An Ag_Ni center in YNi2 in Fd-3m (1-in-16 replacement) was studied in PBE, where its ΔE_sub equals 0.68 eV.